Calculated properties

formula & symmetry & case & method & remark & result \\
\hline
H interstitial in amorphous In-Al-Zn-O (In:Al:Zn = 3:1:2) & - & 154-atom model no. 1 & HISS & a learned potential made the glass; the activation energy is too high, to judge by measurements on In-Ga-Zn oxides & long-range E$_m$ from the lowest-energy site in the +1 charge state 1.50 eV \\
metallic rhodium & Fm$\bar{3}$m, cubic & randomly distributed substitutional Hf on Rh sites, c = 12.0/100 per lattice site & r2SCAN on PBEsol geometries & - & Fermi-level DOS per atom 1.0 states/(eV atom) \\
bare (0001)-oriented cobalt surface & - & ordered monolayer of the alkyne C12H5F17 (R-C≡CH → RCC* + ½ H2, R = 1H,1H,2H,2H-perfluorodecyl), surface density 3.17 molecules per nm², 1 in each cell & r2SCAN+rVV10 on rev-vdW-DF2 geometries & not checked against measurements; uncertain by about 0.2 μB & adsorbate-induced shift in the spin moment of the FM slab 0.1 μB per molecule \\
α-aluminium oxide & - & sodium atom occupying an aluminum lattice site ($\mathrm{Na_{Al}}$), μ$_{tot}$(q = +1) = 3 μB, μ$_{tot}$(q = 0) = 2 μB & r2SCAN meta-GGA & the spin is unsure; from an extrapolated curve; such barriers missed their lab check, and real ones can be far lower & non-radiative hole-capture barrier by Marcus theory, starting from charge state 0 0.06 eV \\
hydroxylated anatase TiO$_2$(001), OH_t density = 4.7 nm⁻² (t = terminal) & - & reaction O-H* + Sn(NMe2)4 → O-Sn(NMe2)3* + HNMe2 (first ligand exchange), A = 1.28 nm² per surface cell & ωB97M-V//r2SCAN+rVV10 & r2SCAN+rVV10 missed its lab check on barriers; a barrierless path may exist; a higher saddle may lie on the way; the saddle covers only a later part of the step & E$_a$ from the start of the path 0.16 eV; apparent activation energy (TS relative to the separated reactants) -1.47 eV \\
amorphous-phase Hf$_2$Si$_2$O$_5$N$_2$ & - & reaction Si-O + H2 → Si-H + H-O of one molecule with one Si-O bond, one typical site, d(Si–O) = 1.66 Å, attacked Si bound to 2 O + 2 N, leaving O to 1 Si + 2 Hf, ∠(attacked–leaving–neighbor) = 92°, 97° & r2SCAN+rVV10 & this method missed its lab check on reaction energies; a learned potential made the glass; other bonds change too; the search is unsure in glasses with a metal & change in Gibbs free energy on reaction at 1 bar per gaseous species and 25 °C 2.41 eV; change in Gibbs free energy on reaction at 1 bar per gaseous species and 400 °C 2.92 eV; change in Gibbs free energy on reaction at 1 bar per gaseous species and 900 °C 3.61 eV \\
bare (111)-oriented platinum surface & - & ordered monolayer of the phosphonic acid C6H7O3P (R-PO(OH)2 → RPO3* + H2, R = phenyl), surface density 5 molecules per nm², 2 in each cell & optB88-vdW on rev-vdW-DF2 geometries & not checked against measurements; noisy by about 0.05 eV & bare-substrate work function 5.98 eV \\
aqueous-phase Si–Si bond scission by water (aided by H$_3$PO$_4$) in the SiF$_3$-SiH$_3$ cluster model of Si & - & 3 extra explicit H2O, [etchant] = 1 M, associative pathway & ωB97M-V/SMD//B3LYP-D4 & this method missed its lab check; the change with temperature is unreliable & largest free energy barrier at 80 °C measured from the reactants or any preceding minimum 129.9 kJ mol⁻¹; decadic logarithm of the Eyring–Polanyi rate per bond in s⁻¹ at 80 °C with etchant at 1 mol dm⁻³ -6.3; largest free energy barrier at 160 °C measured from the reactants or any preceding minimum 146.5 kJ mol⁻¹; decadic logarithm of the Eyring–Polanyi rate per bond in s⁻¹ at 160 °C with etchant at 1 mol dm⁻³ -4.7 \\
O vacancy near the amorphous HfO$_2$/amorphous Al$_2$O$_3$ interface & - & distance from interface 1 into the amorphous Al$_2$O$_3$: 1.9 Å & r2SCAN meta-GGA & one site in one model; a metastable level in HSE06; a lower structure may be missing; the same calculation in HSE06 missed its lab check & E$_t$ − E$_v$ (+2/+1), a-HfO$_2$ 3.45 eV \\
Ca,Nb-codoped polar orthorhombic ZrO$_2$ (Pca2₁) with 6.25% Ca and 12.5% Nb on the cation sites & - & stress-free, Zr$_{26}$Nb$_4$Ca$_2$O$_{64}$ SQS supercell, one configuration & r2SCAN+rVV10 & not checked against measurements & orientationally averaged ε$_∞$ 5.15 \\
free-standing (010) slab of polar orthorhombic (Pca21) Hf$_{0.5}$Zr$_{0.5}$O$_2$ with 6 cation layers & - & polar axis c, Hf and Zr in alternate planes, 2×1 cell, bare, doped with 2 N for O and 1 O vacancy per 53 Å² cell, dopants in the second cation layer & r2SCAN+rVV10 & not checked against measurements & mean count of cations coordinating N 4; ⟨d$_{bond}$⟩ of N 2.160 angstrom; mean N Bader charge -1.71 e; shortest distance from O vacancy to N 2.01 Å; N–N nearest-neighbour separation 2.85 angstrom; mean bond-vector change far from the dopant atoms 0.08 angstrom \\
reaction Si$_2$H$_6$* → SiH$_3$SiH$_2$* + H* on Si-terminated NbSi$_2$(10$\bar{1}$2) precovered with 7.8 CH$_3$ per nm² & - & in-plane cell area 1.53 nm² & harmonic transition-state theory on optB88-vdW//rev-vdW-DF2 & the same calculation in rev-vdW-DF2 missed its lab check on clean surfaces' barriers; the surface itself rearranges; the layer rearranges into a higher form than its reference, and a lower one may exist; may include a further rebuilding of the surface; only an estimate, as no saddle converged & log10 of the reverse rate coefficient in s⁻¹ per surface site at 300 °C, for unit coverages of the reacting species 5.7 \\
OH-terminated a-SiO$_2$, 4.1 OH/nm² & - & etch step (*O)2SiF2 + HF(g) → (*O)SiF3 + *OH (HF breaking the Si-O back bond), initial first coordination shell of one Si: F at 1.58, 1.58 Å and O at 1.59, 1.61 Å, in-plane cell area 1.45 nm² & ωB97M-V//r2SCAN+rVV10 with a CCSD(T) cluster correction & not checked against measurements; one patch of a glass that a learned potential made; one site of one small amorphous model; the surface is metastable, as it has a lower form & energy of adsorption before the reaction step (negative if bound) -0.55 eV \\
bare TiN(100) & - & C atom (in C4H10Ga; bonded to 3 H and C; one of 2 alike) of the adsorbed product of the step GaEt3 → GaEt2* + Et*, coverage 0.86 per nm² & RPBE ΔSCF on r2SCAN+rVV10 geometries & not checked against measurements; the product may have lower forms; the hole is probably overscreened in this small cell; a charge-transfer final state, so the main line may lie higher & C 1s core-level shift vs. C bonded to 3 H and C in gaseous TEGa (adsorbate-free surface work function added) -2.10 eV \\
indium gallium zinc oxide & P2/m, monoclinic & hafnium–lithium complex ($\mathrm{Hf_{In}}$–$\mathrm{Li_{Zn}}$), Ga and Zn ordered in rows, charge +1, spin 1/2, on the In site with 6 O at a mean 2.19 Å, about C1 symmetry, nucleus: Ga with 5 O at 1.86 to 2.11 Å, 1.97 Å from the atom with the most spin, the higher in isotropic coupling's size of 2 such & HSE06 hybrid DFT & the isotropic part lacks core polarization & ⁶⁹Ga A-tensor eigenvalue of least magnitude -64.2 MHz; intermediate-magnitude principal value of the ⁶⁹Ga hyperfine tensor -66.0 MHz; principal value of A(⁶⁹Ga) with the greatest magnitude -68.2 MHz \\
AlN in the NaCl (B1) structure containing 8.33% calcium and 8.33% tin on the metal sites & - & stress-free, Al$_{40}$Ca$_4$Sn$_4$N$_{48}$ SQS supercell, one configuration & r2SCAN+rVV10 & the same calculation in HSE06 missed its lab check & theoretical E$_{gap}$ (counting any defect levels) 3.8 eV \\
amorphous Ga-Zn-O with Ga:Zn = 1:2 & - & O atom (bonded to 2 Ga and 1 Zn; 3.85 Å from the defect) at interstitial H (charge -1; as H on metal; nearest metals Zn at 1.6 Å, Zn at 1.7 Å, Zn at 2.0 Å, Zn at 2.7 Å and Zn at 3.4 Å) & HSE06 on r2SCAN geometries & such values missed their lab check; a learned potential made the glass; usually not the lowest form at this charge & ¹⁷O NMR quadrupolar coupling parameter C_Q 5.97 MHz \\
Ag substituting for Al at the Σ5 (310)[001] symmetric tilt grain boundary in L12 Al$_3$Sc & - & 0.95 at/nm² of solute & RPBE & not checked against measurements & ΔE$_{seg}$, most stable site, referenced to the like site in bulk Al$_3$Sc (negative for binding) -0.43 eV \\
interstitial oxygen near the 4H-SiC(11$\bar{2}$0)/SiO$_2$ interface & - & d = 1.0 Å from interface 2 into a-SiO$_2$, bonding: 2 Si (q = +2), 2 Si (q = -2) & r2SCAN meta-GGA & one site in one model; shallow levels aren't counted; includes a wider rearrangement of the stack; its rebonding leaves an atom further out short of a bond; the defect moves or rebonds away from this site; its depth differs with its charge & q(E$_F$ = E$_{VBM}$), 4H-SiC 2 e; q(E$_F$ = E$_C$), 4H-SiC -2 e \\
ruthenium oxide & P4$_2$/mnm, tetragonal & rutile-type, [001] shear of (010) planes, otherwise stress-free & r2SCAN meta-GGA & run without spin, though a magnetic state lies lower at the highest stress & true (Cauchy) shear stress when sheared by 21% 24.2 GPa; true (Cauchy) shear stress when sheared by 24.5% 27.2 GPa \\
the gas-phase silylation Ta(N(CH3)2)5 + SiH2Cl2 → Ta(N(CH3)2)4(SiHCl2) + HN(CH3)2 & - & - & r2SCAN-D4//ωB97X-D3(BJ) & not checked against measurements & enthalpy change of the reaction at 298 K 45.3 kJ mol⁻¹ \\
the reaction CH3CH(CH3)CH(CH3)CH3* → CH3CH(CH3)C(CH3)CH3* + H* on RuAl(110) & - & - & non-spin-polarized r2SCAN+rVV10//rev-vdW-DF2 in VASP & the same calculation in rev-vdW-DF2 missed its lab check; these minima needn't be the lowest & forward reaction barrier relative to the local minimum directly before the TS 0.963 eV; E$_a$,rev from the local minimum directly following the TS 0.556 eV \\
Zn adatom on Cu(100) & - & no chemical reaction with the support & r2SCAN+rVV10 & this method missed its lab check & adsorption energy relative to the isolated gas-phase atom (positive = exothermic) 1.72 eV \\
wurtzite ZnS alloyed with Cd at 4.17% of the cation sites & - & 0 GPa, one Zn$_{46}$Cd$_2$S$_{48}$ quasirandom supercell, lowest of the unconstrained ferroelectric switching paths found, 48 formula units & HSE06 on r2SCAN+rVV10 geometries & - & theoretical E$_{gap}$ (at the transition state) 3.4 eV \\
(0001) surface of β-Si$_3$N$_4$ with NH$_2$ and NH coverages of 6.0 and 6.0 nm⁻² & - & C atom (in a molecule with no bond to the surface; bonded to 2 H, C and Si) of intact adsorbed (3-aminopropyl)triethoxysilane, adsorption density 0.67 nm⁻² & PBEsol ΔSCF on r2SCAN+rVV10 geometries & its lab check passed, but had no case like this & C 1s core ionization energy (relative to the vacuum level of the surface with no adsorbate, calibrated using one experimental peak) 288.85 eV \\
ordered In$_{0.5}$Al$_{0.5}$P & P$\bar{4}$m2, tetragonal & lead atom occupying an indium lattice site ($\mathrm{Pb_{In}}$) & DD-RSH-CAM & this method missed its lab check on levels & emission FWHM at 300 K for hole capture in charge state 0 0.29 eV \\
vapor-phase conversion of Hf(C$_2$H$_5$)$_2$F$_2$ and Zn(C$_2$H$_5$)$_2$ into Hf(C$_2$H$_5$)$_3$F and Zn(C$_2$H$_5$)F by exchange of ligands & - & - & ωB97M-V//ωB97X-D3(BJ) & not checked against measurements & enthalpy change of the reaction at 298 K 121.9 kJ mol⁻¹; free enthalpy of reaction Δ$_r$G at 100 °C and 1 bar 126.9 kJ mol⁻¹; free enthalpy of reaction Δ$_r$G at 200 °C and 1 bar 127.8 kJ mol⁻¹; free enthalpy of reaction Δ$_r$G at 300 °C and 1 bar 128.7 kJ mol⁻¹; free enthalpy of reaction Δ$_r$G at 400 °C and 1 bar 129.4 kJ mol⁻¹ \\
SiH$_3$SiH$_2$SiH$_2$* → SiH$_2$SiH$_2$* + SiH$_3$* on the Mo/Si-terminated tetragonal MoSi$_2$(110) surface & - & - & r2SCAN+rVV10//rev-vdW-DF2 & not checked against measurements; a bond is so stretched that an adsorbate may be little more than its pieces & reaction energy for separately adsorbed reactants and products 0.19 eV \\
aqueous Ge(SiH$_3$)$_3$-SiH$_3$ + HF + H$_3$O⁺ reaction (Ge–Si cleavage, SiGe cluster model) & - & 3 extra explicit H2O, [preassociated etchant] = 1 M, direct route, no adduct & ωB97M-V/SMD//B3LYP-D4 & this method missed its lab check; a lower path may exist; ωB97M-V's barriers for Ge and SiGe are far above those from measured etch rates & contribution of the gas-phase electronic energy to Δ‡G at T = 25 °C 85.7 kJ mol⁻¹; continuum solvation term of the activation Gibbs energy ΔG‡ at 25 °C 62.3 kJ mol⁻¹; contribution of the zero-point energy change to the free energy of activation at 25 °C -1.9 kJ mol⁻¹; thermal enthalpy contribution to the Gibbs free energy of activation at 25 °C 3.3 kJ mol⁻¹; activation entropy term −TΔS‡ at 25 °C 49.2 kJ mol⁻¹ \\
the gas-phase dissociative electron attachment e⁻ + Cu(acac)(PMe3) → Cu(PMe3)⁻ (as loosely held pieces) + acac & - & acac: acetylacetonato & B2GP-PLYP-D3(BJ)//ωB97X-D3(BJ) & not checked against measurements & minimum energy thermochemically required for the reaction at 0 K 4.13 eV \\
pristine (10$\bar{1}$0) surface of wurtzite ZnO & - & ordered monolayer of the carboxylic acid C3H6O2 (R-COOH → RCOO* + H*, R = ethyl, H* on a surface anion) & BEEF-vdW on rev-vdW-DF2 geometries & this kind of calculation missed its lab check & packing density with the lowest energy per molecule among 2.98, 3.98 and 4.47 2.98 molecules/nm² \\
wurtzite aluminium nitride & P6$_3$mc, hexagonal & calcium–silicon complex ($\mathrm{Ca_{Al}}$–$\mathrm{Si_{Al}}$), charge +1, C1 symmetry, local vibrational mode: the only one, mainly a stretch of N-Si & HSE06 at r2SCAN's lattice & may lie within the host's longitudinal optical band & harmonic frequency ω 925 cm⁻¹ \\